Relaxed structures from a DFT study of Sc at the Σ7 (321)[-111] symmetric tilt grain boundary in bcc Mo

They can include metastable forms and reference structures, such as a clean host or a free molecule. Learned potentials proposed many of the starting structures, and made any amorphous part.

A periodic cell (Mo149Sc), relaxed in r2SCAN with the first 20 atoms held:
150
Lattice="7.2764 6.8065 0 -6.3669 6.8065 0 0 0 25.7458" pbc="T T T"
Mo -0.894 1.156 0.536
Mo -4.533 7.961 0.536
Mo -1.804 7.962 0.536
Mo 0.925 7.962 0.536
Mo 3.654 7.962 0.536
Mo -1.869 3.673 0.943
Mo 0.859 3.672 0.943
Mo 3.588 3.673 0.943
Mo -0.05 10.479 0.943
Mo 2.678 10.479 0.943
Mo 0.036 1.312 23.963
Mo -3.602 8.119 23.963
Mo -0.873 8.119 23.963
Mo 1.855 8.119 23.963
Mo 4.584 8.119 23.963
Mo -2.767 5.698 24.999
Mo -0.039 5.698 24.999
Mo 2.69 5.698 24.999
Mo 5.419 5.698 24.999
Mo 1.78 12.504 24.999
Mo -5.472 6.003 2.041
Mo -2.743 6.003 2.041
Mo -0.015 6.004 2.041
Mo 2.714 6.004 2.041
Mo 5.443 6.003 2.042
Mo -0.018 1.695 2.894
Mo -3.656 8.501 2.894
Mo -0.928 8.502 2.894
Mo 1.801 8.501 2.894
Mo 4.529 8.502 2.894
Mo -3.646 4.082 3.633
Mo -0.917 4.082 3.633
Mo 1.812 4.082 3.633
Mo -1.827 10.889 3.633
Mo 0.902 10.889 3.633
Mo -4.573 6.52 4.533
Mo -1.845 6.52 4.534
Mo 0.884 6.52 4.534
Mo 3.612 6.52 4.534
Mo 6.341 6.52 4.533
Mo -1.843 2.157 5.368
Mo 0.886 2.157 5.368
Mo -2.752 8.964 5.369
Mo -0.024 8.963 5.369
Mo 2.704 8.964 5.368
Mo -2.742 4.577 6.185
Mo -0.014 4.577 6.186
Mo 2.715 4.577 6.186
Mo -0.923 11.383 6.185
Mo 1.805 11.383 6.185
Mo -0.016 0.215 7.041
Mo -3.655 7.022 7.042
Mo -0.926 7.021 7.043
Mo 1.801 7.022 7.042
Mo 4.53 7.023 7.042
Mo -0.927 2.645 7.91
Mo 1.801 2.644 7.913
Mo -1.837 9.45 7.913
Mo 0.891 9.45 7.913
Mo 3.62 9.45 7.91
Mo -4.555 5.055 8.688
Mo -1.83 5.055 8.689
Mo 0.899 5.055 8.692
Mo 3.626 5.054 8.688
Mo -0.01 11.862 8.687
Mo 5.453 7.529 9.55
Mo -5.461 7.528 9.552
Mo -2.733 7.526 9.555
Mo -0.004 7.526 9.557
Mo 2.723 7.529 9.555
Mo -2.727 3.097 10.524
Mo 0.001 3.097 10.528
Mo 2.731 3.1 10.526
Mo -0.907 9.902 10.532
Mo 1.824 9.906 10.524
Mo -3.678 5.51 11.079
Mo -0.954 5.51 11.077
Mo 1.783 5.518 11.082
Mo 4.509 5.514 11.068
Mo 0.875 12.324 11.068
Mo -0.876 1.125 12.111
Mo -4.514 7.925 12.114
Mo -1.786 7.92 12.112
Mo 0.945 7.927 12.119
Mo 3.672 7.928 12.108
Mo 5.464 5.651 13.343
Mo 2.716 5.637 13.399
Mo -2.748 5.658 13.407
Mo -0.021 5.66 13.387
Mo 1.8 12.461 13.391
Mo -1.766 3.15 13.814
Mo 0.954 3.128 13.804
Mo -2.699 9.918 13.776
Mo 0.041 9.944 13.828
Mo 2.784 9.944 13.81
Mo -4.541 7.615 14.91
Mo -1.809 7.601 14.916
Mo 0.93 7.609 14.904
Mo 3.634 7.643 14.886
Mo 6.37 7.606 14.916
Mo -3.641 5.112 15.767
Mo -0.882 5.114 15.761
Mo 1.782 5.113 15.77
Sc 4.554 5.093 15.753
Mo 0.977 11.909 15.767
Mo -0.001 2.72 16.508
Mo 2.727 2.721 16.516
Mo -0.885 9.472 16.548
Mo 1.824 9.528 16.521
Mo 4.549 9.541 16.51
Mo -5.436 7.096 17.413
Mo -2.72 7.085 17.413
Mo 0.011 7.114 17.413
Mo 2.751 7.097 17.408
Mo 5.492 7.123 17.436
Mo -1.8 4.654 18.24
Mo 0.012 11.46 18.24
Mo 0.921 4.646 18.254
Mo 3.632 4.644 18.3
Mo 2.75 11.456 18.261
Mo -0.909 2.223 19.059
Mo 1.815 2.227 19.067
Mo -1.814 9.037 19.077
Mo 0.924 9.042 19.08
Mo 3.642 9.048 19.071
Mo -3.627 6.596 19.927
Mo -0.901 6.603 19.924
Mo 1.822 6.611 19.925
Mo 4.558 6.6 19.931
Mo 0.925 13.402 19.933
Mo -2.712 4.168 20.794
Mo 0.013 4.174 20.796
Mo 2.743 4.17 20.787
Mo -0.891 10.976 20.804
Mo 1.832 10.977 20.797
Mo 0.912 1.762 21.568
Mo -2.726 8.571 21.572
Mo 0.004 8.569 21.578
Mo 2.734 8.567 21.577
Mo 5.463 8.566 21.573
Mo -4.546 6.098 22.44
Mo -1.818 6.099 22.441
Mo 0.911 6.096 22.434
Mo 3.636 6.099 22.435
Mo 6.368 6.1 22.44
Mo -0.917 3.724 23.41
Mo 1.811 3.725 23.417
Mo -1.829 10.532 23.403
Mo 0.904 10.531 23.412
Mo 3.632 10.531 23.41

A periodic cell (Mo149Sc), relaxed in r2SCAN with the first 20 atoms held:
150
Lattice="7.2764 6.8065 0 -6.3669 6.8065 0 0 0 25.7458" pbc="T T T"
Mo -0.894 1.156 0.536
Mo -4.533 7.961 0.536
Mo -1.804 7.962 0.536
Mo 0.925 7.962 0.536
Mo 3.654 7.962 0.536
Mo -1.869 3.673 0.943
Mo 0.859 3.672 0.943
Mo 3.588 3.673 0.943
Mo -0.05 10.479 0.943
Mo 2.678 10.479 0.943
Mo 0.036 1.312 23.963
Mo -3.602 8.119 23.963
Mo -0.873 8.119 23.963
Mo 1.855 8.119 23.963
Mo 4.584 8.119 23.963
Mo -2.767 5.698 24.999
Mo -0.039 5.698 24.999
Mo 2.69 5.698 24.999
Mo 5.419 5.698 24.999
Mo 1.78 12.504 24.999
Mo -5.472 6.01 2.042
Mo -2.744 6.01 2.044
Mo -0.016 6.011 2.042
Mo 2.713 6.011 2.043
Mo 5.442 6.01 2.042
Mo -0.02 1.706 2.892
Mo -3.659 8.514 2.892
Mo -0.931 8.513 2.893
Mo 1.799 8.513 2.892
Mo 4.527 8.513 2.894
Mo -3.648 4.094 3.633
Mo -0.918 4.094 3.636
Mo 1.811 4.094 3.629
Mo -1.83 10.901 3.634
Mo 0.899 10.9 3.633
Mo -4.577 6.536 4.532
Mo -1.85 6.538 4.531
Mo 0.88 6.536 4.532
Mo 3.609 6.535 4.532
Mo 6.339 6.536 4.532
Mo -1.846 2.174 5.368
Mo 0.883 2.175 5.369
Mo -2.757 8.982 5.371
Mo -0.028 8.982 5.368
Mo 2.701 8.982 5.368
Mo -2.747 4.597 6.183
Mo -0.021 4.596 6.176
Mo 2.708 4.598 6.188
Mo -0.926 11.403 6.183
Mo 1.804 11.404 6.185
Mo -0.017 0.238 7.042
Mo -3.659 7.044 7.042
Mo -0.93 7.042 7.043
Mo 1.799 7.047 7.041
Mo 4.529 7.044 7.038
Mo -0.931 2.672 7.916
Mo 1.796 2.672 7.918
Mo -1.846 9.479 7.916
Mo 0.881 9.478 7.915
Mo 3.615 9.473 7.915
Mo -4.555 5.074 8.682
Mo -1.832 5.081 8.685
Mo 0.896 5.081 8.689
Mo 3.632 5.078 8.68
Mo -0.011 11.884 8.685
Mo -0.021 7.569 9.55
Mo 2.713 7.564 9.544
Mo 5.454 7.559 9.545
Mo -5.464 7.559 9.556
Mo -2.742 7.559 9.554
Mo -2.729 3.109 10.549
Mo 1.815 9.926 10.538
Mo -0.002 3.111 10.557
Mo 2.729 3.128 10.553
Mo -0.912 9.926 10.557
Mo 1.73 5.563 11.003
Mo 4.511 5.562 11.049
Mo -3.686 5.538 11.072
Mo -0.975 5.541 11.062
Mo 0.88 12.353 11.054
Mo -0.874 1.127 12.129
Mo -4.515 7.926 12.126
Mo -1.781 7.933 12.127
Mo 0.945 7.933 12.138
Mo 3.678 7.944 12.112
Sc 2.717 5.531 13.343
Mo -2.745 5.62 13.397
Mo -0.075 5.605 13.385
Mo 5.502 5.598 13.374
Mo 1.795 12.414 13.39
Mo -1.78 3.096 13.836
Mo 0.923 3.092 13.866
Mo -2.652 9.811 13.895
Mo 0.051 9.913 13.865
Mo 2.77 9.921 13.851
Mo -4.555 7.564 14.928
Mo -1.815 7.583 14.927
Mo 0.914 7.559 14.912
Mo 3.666 7.595 14.933
Mo 6.375 7.57 14.921
Mo -3.627 5.087 15.768
Mo -0.907 5.074 15.774
Mo 1.816 5.08 15.803
Mo 4.555 5.091 15.757
Mo 0.924 11.888 15.781
Mo -0.012 2.69 16.518
Mo 2.728 2.691 16.534
Mo -0.9 9.501 16.537
Mo 1.816 9.508 16.525
Mo 4.537 9.488 16.51
Mo -5.442 7.066 17.42
Mo -2.714 7.071 17.42
Mo 0.016 7.077 17.414
Mo 2.75 7.069 17.417
Mo 5.48 7.066 17.424
Mo 0.93 4.635 18.244
Mo -1.8 4.636 18.254
Mo 3.661 4.631 18.254
Mo 0.015 11.437 18.253
Mo 2.749 11.434 18.252
Mo -0.904 2.219 19.065
Mo 1.824 2.219 19.067
Mo -1.811 9.022 19.075
Mo 0.919 9.019 19.073
Mo 3.646 9.021 19.067
Mo -3.628 6.583 19.93
Mo -0.897 6.578 19.925
Mo 1.832 6.583 19.923
Mo 4.56 6.582 19.928
Mo 0.923 13.389 19.929
Mo -2.717 4.158 20.798
Mo 0.012 4.159 20.804
Mo 2.739 4.158 20.794
Mo -0.896 10.964 20.798
Mo 1.833 10.966 20.798
Mo 0.914 1.75 21.575
Mo -2.724 8.555 21.575
Mo 0.006 8.555 21.576
Mo 2.735 8.556 21.576
Mo 5.463 8.556 21.576
Mo -4.548 6.091 22.441
Mo -1.821 6.092 22.443
Mo 0.909 6.092 22.44
Mo 3.636 6.091 22.44
Mo 6.366 6.092 22.442
Mo -0.915 3.719 23.409
Mo 1.814 3.72 23.415
Mo -1.826 10.527 23.41
Mo 0.902 10.527 23.411
Mo 3.631 10.526 23.411

A slab (Mo149Sc), relaxed in r2SCAN with the first 20 atoms held:
150
Lattice="7.2764 6.8065 0 -6.3669 6.8065 0 0 0 37.22" pbc="T T F"
Mo 0.014 1.483 17.141
Mo -3.624 8.29 17.141
Mo -0.895 8.29 17.141
Mo 1.833 8.29 17.141
Mo 4.562 8.29 17.141
Mo -2.746 5.765 18.059
Mo -0.018 5.765 18.059
Mo 2.711 5.765 18.059
Mo 5.44 5.765 18.059
Mo 1.801 12.571 18.059
Mo -0.871 1.008 19.441
Mo -4.51 7.814 19.441
Mo -1.781 7.814 19.441
Mo 0.948 7.814 19.441
Mo 3.676 7.814 19.441
Mo -1.858 3.556 19.504
Mo 0.871 3.555 19.504
Mo 3.599 3.556 19.504
Mo -0.039 10.362 19.504
Mo 2.69 10.362 19.504
Mo -2.734 5.774 6.503
Mo -0.006 5.774 6.503
Mo 2.723 5.774 6.503
Mo 5.452 5.774 6.503
Mo 1.813 12.58 6.503
Mo -1.853 3.375 7.245
Mo 0.876 3.375 7.245
Mo 3.605 3.375 7.245
Mo -0.033 10.181 7.245
Mo 2.695 10.181 7.245
Mo -4.537 7.757 7.955
Mo -1.808 7.757 7.955
Mo 0.921 7.757 7.955
Mo 3.649 7.757 7.955
Mo 6.378 7.757 7.955
Mo -3.6 5.328 8.82
Mo -0.872 5.328 8.82
Mo 1.857 5.328 8.82
Mo 4.586 5.328 8.82
Mo 0.947 12.134 8.82
Mo -2.687 2.897 9.653
Mo 0.042 2.897 9.653
Mo 2.77 2.897 9.653
Mo -0.868 9.704 9.653
Mo 1.861 9.704 9.653
Mo -5.423 7.27 10.501
Mo -2.695 7.27 10.501
Mo 0.034 7.27 10.501
Mo 2.763 7.27 10.501
Mo 5.491 7.27 10.501
Mo -1.807 4.831 11.369
Mo 0.922 4.831 11.369
Mo 3.651 4.831 11.369
Mo 0.012 11.638 11.369
Mo 2.741 11.638 11.369
Mo -0.898 2.402 12.2
Mo 1.83 2.402 12.2
Mo -1.808 9.209 12.2
Mo 0.921 9.208 12.2
Mo 3.649 9.208 12.2
Mo -3.63 6.78 13.039
Mo -0.901 6.779 13.039
Mo 1.827 6.78 13.039
Mo 4.556 6.78 13.039
Mo 0.918 13.586 13.039
Mo -2.714 4.347 13.892
Mo 0.015 4.347 13.892
Mo 2.744 4.347 13.892
Mo -0.895 11.154 13.892
Mo 1.834 11.154 13.892
Mo 0.92 1.927 14.705
Mo -2.718 8.734 14.705
Mo 0.01 8.734 14.705
Mo 2.739 8.734 14.705
Mo 5.468 8.734 14.705
Mo -4.546 6.285 15.543
Mo -1.817 6.285 15.543
Mo 0.912 6.285 15.543
Mo 3.641 6.285 15.542
Mo 6.369 6.285 15.543
Mo -0.895 3.864 16.473
Mo 1.834 3.864 16.474
Mo -1.805 10.671 16.474
Mo 0.924 10.671 16.474
Mo 3.653 10.67 16.474
Mo -2.744 5.808 20.861
Mo -0.023 5.81 20.867
Mo 2.707 5.81 20.867
Mo 5.436 5.811 20.865
Mo 1.799 12.62 20.869
Mo 4.553 8.338 21.749
Mo 0.005 1.533 21.75
Mo -3.633 8.339 21.752
Mo -0.907 8.338 21.752
Mo 1.823 8.338 21.751
Mo -3.63 3.907 22.44
Mo -0.899 3.906 22.445
Mo 1.83 3.907 22.44
Mo -1.809 10.714 22.44
Mo 0.918 10.712 22.436
Mo -4.559 6.332 23.354
Mo -1.838 6.335 23.37
Mo 0.896 6.335 23.366
Mo 3.625 6.334 23.364
Mo 6.354 6.334 23.364
Mo -1.829 1.974 24.183
Mo 0.904 1.964 24.198
Mo -2.74 8.775 24.199
Mo -0.01 8.779 24.192
Mo 2.722 8.779 24.186
Mo -2.732 4.396 25.009
Mo -0.006 4.39 25.003
Mo 2.723 4.386 25.002
Mo -0.915 11.189 25.007
Mo 1.818 11.198 25.013
Mo -0.001 0.015 25.848
Mo -3.637 6.82 25.887
Mo -0.908 6.821 25.869
Mo 1.809 6.82 25.863
Mo 4.545 6.814 25.851
Mo -0.898 2.466 26.714
Mo 1.826 2.47 26.723
Mo -1.811 9.255 26.714
Mo 0.929 9.257 26.709
Mo 3.656 9.264 26.714
Mo -4.528 4.874 27.568
Mo -1.791 4.887 27.567
Mo 0.939 4.887 27.562
Mo 3.657 4.881 27.561
Mo 0.019 11.669 27.564
Mo -5.455 7.312 28.395
Mo -2.726 7.317 28.394
Mo 2.751 7.31 28.38
Mo 5.477 7.314 28.382
Mo -0.014 7.326 28.453
Mo -0.879 9.779 29.22
Mo -2.735 2.933 29.262
Mo 2.73 2.908 29.262
Mo -0.032 2.976 29.256
Mo 1.838 9.751 29.264
Mo -0.933 5.322 29.982
Mo -3.656 5.398 29.971
Mo 1.771 5.356 29.989
Mo 4.491 5.355 29.976
Mo 0.853 12.148 29.975
Mo 3.618 7.743 30.711
Mo -4.713 7.773 30.699
Mo 1.028 7.763 30.717
Mo 6.311 7.753 30.699
Sc -1.889 7.876 31.086

A slab (Mo150Sc), relaxed in r2SCAN with the first 20 atoms held:
151
Lattice="7.2764 6.8065 0 -6.3669 6.8065 0 0 0 37.22" pbc="T T F"
Mo 0.014 1.483 17.141
Mo -3.624 8.29 17.141
Mo -0.895 8.29 17.141
Mo 1.833 8.29 17.141
Mo 4.562 8.29 17.141
Mo -2.746 5.765 18.059
Mo -0.018 5.765 18.059
Mo 2.711 5.765 18.059
Mo 5.44 5.765 18.059
Mo 1.801 12.571 18.059
Mo -0.871 1.008 19.441
Mo -4.51 7.814 19.441
Mo -1.781 7.814 19.441
Mo 0.948 7.814 19.441
Mo 3.676 7.814 19.441
Mo -1.858 3.556 19.504
Mo 0.871 3.555 19.504
Mo 3.599 3.556 19.504
Mo -0.039 10.362 19.504
Mo 2.69 10.362 19.504
Mo -2.734 5.775 6.503
Mo -0.005 5.775 6.503
Mo 2.724 5.775 6.503
Mo 5.452 5.775 6.503
Mo 1.814 12.581 6.503
Mo -1.852 3.375 7.245
Mo 0.877 3.375 7.245
Mo 3.605 3.375 7.245
Mo -0.033 10.182 7.245
Mo 2.696 10.182 7.245
Mo -4.536 7.758 7.955
Mo -1.808 7.758 7.955
Mo 0.921 7.758 7.954
Mo 3.65 7.758 7.955
Mo 6.378 7.758 7.955
Mo -3.6 5.329 8.82
Mo -0.871 5.329 8.82
Mo 1.857 5.329 8.82
Mo 4.586 5.329 8.82
Mo 0.948 12.135 8.82
Mo -2.687 2.898 9.653
Mo 0.042 2.898 9.653
Mo 2.771 2.898 9.653
Mo -0.867 9.704 9.653
Mo 1.861 9.704 9.653
Mo -5.423 7.271 10.5
Mo -2.694 7.271 10.5
Mo 0.034 7.271 10.5
Mo 2.763 7.271 10.5
Mo 5.492 7.271 10.501
Mo -1.806 4.832 11.369
Mo 0.922 4.832 11.369
Mo 3.651 4.832 11.369
Mo 0.013 11.638 11.369
Mo 2.741 11.638 11.369
Mo -0.898 2.402 12.2
Mo 1.831 2.402 12.2
Mo -1.808 9.209 12.2
Mo 0.921 9.209 12.2
Mo 3.65 9.209 12.2
Mo -3.63 6.78 13.039
Mo -0.901 6.78 13.039
Mo 1.828 6.78 13.039
Mo 4.556 6.78 13.039
Mo 0.918 13.586 13.039
Mo -2.714 4.348 13.891
Mo 0.015 4.348 13.892
Mo 2.744 4.348 13.891
Mo -0.895 11.154 13.892
Mo 1.834 11.154 13.891
Mo 0.92 1.928 14.705
Mo -2.718 8.734 14.705
Mo 0.011 8.734 14.704
Mo 2.739 8.734 14.705
Mo 5.468 8.734 14.705
Mo -4.545 6.285 15.542
Mo -1.817 6.285 15.542
Mo 0.912 6.285 15.543
Mo 3.64 6.285 15.543
Mo 6.369 6.285 15.542
Mo -0.895 3.864 16.474
Mo 1.834 3.864 16.473
Mo -1.804 10.671 16.473
Mo 0.925 10.671 16.473
Mo 3.653 10.671 16.473
Mo -2.75 5.81 20.865
Mo -0.02 5.81 20.866
Mo 2.709 5.812 20.869
Mo 5.439 5.81 20.865
Mo 1.798 12.616 20.866
Mo 0.004 1.53 21.752
Mo -3.633 8.339 21.752
Mo -0.903 8.338 21.75
Mo 1.826 8.338 21.752
Mo 4.554 8.337 21.751
Mo -3.628 3.907 22.437
Mo -0.899 3.906 22.442
Mo 1.829 3.905 22.44
Mo -1.807 10.713 22.437
Mo 0.922 10.713 22.437
Mo -4.56 6.33 23.367
Mo -1.83 6.332 23.365
Mo 0.897 6.333 23.364
Mo 3.625 6.331 23.361
Mo 6.354 6.332 23.367
Mo -1.829 1.972 24.194
Mo 0.902 1.972 24.194
Mo -2.737 8.777 24.187
Mo -0.008 8.777 24.19
Mo 2.721 8.775 24.194
Mo -2.733 4.386 25.012
Mo -0.003 4.387 25.008
Mo 2.73 4.387 25.005
Mo -0.909 11.192 25.005
Mo 1.818 11.193 25.009
Mo -0.002 0.013 25.861
Mo -3.641 6.821 25.857
Mo -0.917 6.82 25.857
Mo 1.813 6.819 25.861
Mo 4.546 6.817 25.869
Mo -0.896 2.45 26.726
Mo 1.841 2.451 26.714
Mo -1.805 9.263 26.722
Mo 0.921 9.261 26.724
Mo 3.651 9.263 26.728
Mo 0.933 4.874 27.541
Mo -4.529 4.884 27.569
Mo -1.8 4.889 27.559
Mo 3.667 4.875 27.559
Mo 0.023 11.687 27.569
Mo -5.437 7.314 28.394
Mo -2.702 7.315 28.402
Mo 0.017 7.325 28.408
Mo 2.753 7.316 28.399
Mo 5.464 7.299 28.394
Mo -0.026 2.926 29.235
Mo 2.737 2.928 29.312
Mo -0.906 9.746 29.274
Mo 1.804 9.743 29.273
Mo 4.522 9.738 29.271
Mo -3.687 5.356 29.973
Mo -0.951 5.354 29.992
Mo 1.798 5.384 29.965
Mo 4.509 5.355 29.997
Mo 0.842 12.166 29.993
Mo -0.891 0.98 30.741
Mo 0.853 7.746 30.727
Mo 3.624 7.744 30.715
Mo -1.855 7.75 30.745
Mo -4.572 7.737 30.756
Sc 1.014 3.429 31.774

A slab (Mo149Sc), relaxed in r2SCAN with the first 20 atoms held:
150
Lattice="7.2764 6.8065 0 -6.3669 6.8065 0 0 0 37.22" pbc="T T F"
Mo 0.014 1.483 17.141
Mo -3.624 8.29 17.141
Mo -0.895 8.29 17.141
Mo 1.833 8.29 17.141
Mo 4.562 8.29 17.141
Mo -2.746 5.765 18.059
Mo -0.018 5.765 18.059
Mo 2.711 5.765 18.059
Mo 5.44 5.765 18.059
Mo 1.801 12.571 18.059
Mo -0.871 1.008 19.441
Mo -4.51 7.814 19.441
Mo -1.781 7.814 19.441
Mo 0.948 7.814 19.441
Mo 3.676 7.814 19.441
Mo -1.858 3.556 19.504
Mo 0.871 3.555 19.504
Mo 3.599 3.556 19.504
Mo -0.039 10.362 19.504
Mo 2.69 10.362 19.504
Mo -2.734 5.774 6.503
Mo -0.006 5.774 6.503
Mo 2.723 5.774 6.503
Mo 5.452 5.774 6.503
Mo 1.814 12.581 6.503
Mo -1.853 3.374 7.245
Mo 0.876 3.374 7.245
Mo 3.605 3.374 7.245
Mo -0.034 10.181 7.245
Mo 2.695 10.181 7.245
Mo -4.537 7.756 7.954
Mo -1.808 7.756 7.954
Mo 0.92 7.756 7.954
Mo 3.649 7.756 7.954
Mo 6.378 7.756 7.954
Mo -3.6 5.328 8.82
Mo -0.872 5.328 8.82
Mo 1.857 5.327 8.82
Mo 4.586 5.327 8.82
Mo 0.947 12.134 8.82
Mo -2.687 2.897 9.653
Mo 0.042 2.897 9.653
Mo 2.77 2.896 9.653
Mo -0.868 9.703 9.653
Mo 1.861 9.703 9.653
Mo -5.424 7.27 10.501
Mo -2.695 7.27 10.501
Mo 0.034 7.27 10.501
Mo 2.762 7.27 10.5
Mo 5.491 7.27 10.501
Mo -1.807 4.831 11.369
Mo 0.922 4.831 11.369
Mo 3.651 4.831 11.369
Mo 0.012 11.637 11.369
Mo 2.741 11.637 11.369
Mo -0.898 2.402 12.2
Mo 1.83 2.402 12.2
Mo -1.808 9.208 12.2
Mo 0.921 9.208 12.2
Mo 3.649 9.208 12.2
Mo -3.63 6.779 13.039
Mo -0.901 6.779 13.039
Mo 1.827 6.779 13.039
Mo 4.556 6.779 13.039
Mo 0.918 13.586 13.039
Mo -2.714 4.347 13.892
Mo 0.015 4.347 13.892
Mo 2.744 4.347 13.891
Mo -0.895 11.153 13.891
Mo 1.834 11.153 13.892
Mo 0.92 1.927 14.705
Mo -2.718 8.734 14.705
Mo 0.011 8.734 14.705
Mo 2.739 8.734 14.705
Mo 5.468 8.734 14.705
Mo -4.545 6.285 15.543
Mo -1.817 6.285 15.543
Mo 0.912 6.285 15.542
Mo 3.641 6.285 15.542
Mo 6.369 6.285 15.542
Mo -0.895 3.864 16.474
Mo 1.834 3.864 16.474
Mo -1.804 10.67 16.473
Mo 0.924 10.671 16.473
Mo 3.653 10.671 16.473
Mo -2.75 5.81 20.866
Mo -0.024 5.81 20.865
Mo 2.708 5.809 20.865
Mo 5.434 5.808 20.866
Mo 1.797 12.617 20.866
Mo 0.005 1.528 21.752
Mo -3.635 8.336 21.753
Mo -0.905 8.337 21.752
Mo 1.824 8.335 21.751
Mo 4.554 8.335 21.753
Mo -3.628 3.906 22.439
Mo -0.9 3.906 22.437
Mo 1.828 3.906 22.428
Mo -1.814 10.714 22.445
Mo 0.92 10.713 22.44
Mo -4.561 6.331 23.365
Mo -1.832 6.332 23.362
Mo 0.902 6.33 23.368
Mo 3.625 6.33 23.371
Mo 6.353 6.33 23.369
Mo -1.831 1.966 24.194
Mo 0.895 1.975 24.194
Mo -2.741 8.785 24.191
Mo -0.008 8.779 24.185
Mo 2.722 8.775 24.189
Mo -2.727 4.383 25.002
Mo 0.001 4.39 25.001
Mo 2.73 4.39 25.023
Mo -0.909 11.194 25.009
Mo 1.811 11.191 25.011
Mo -3.647 6.817 25.851
Mo -0.915 6.824 25.853
Mo 1.813 6.826 25.865
Mo 4.538 6.813 25.865
Mo 7.266 6.815 25.862
Mo -0.904 2.441 26.722
Mo 1.819 2.453 26.715
Mo -1.806 9.262 26.702
Mo 0.938 9.257 26.707
Mo 3.653 9.259 26.721
Mo -4.52 4.884 27.544
Mo -1.796 4.886 27.557
Mo 0.928 4.881 27.559
Mo 3.657 4.872 27.564
Mo -0.007 11.693 27.599
Mo -5.439 7.321 28.4
Mo -2.715 7.316 28.388
Mo 0.026 7.335 28.389
Mo 2.781 7.288 28.443
Mo 5.475 7.305 28.424
Mo 2.717 2.959 29.232
Mo -0.887 9.682 29.209
Mo -0.022 2.937 29.259
Mo -2.738 2.96 29.255
Mo 1.81 9.768 29.259
Mo -3.697 5.381 29.977
Mo -0.952 5.368 29.96
Mo 1.664 5.36 29.98
Mo 0.985 12.171 29.975
Sc 4.507 5.245 30.387
Mo -4.56 7.801 30.716
Mo -1.856 7.774 30.696
Mo 0.892 7.797 30.725
Mo 6.311 7.779 30.71
Mo 3.575 7.916 30.738
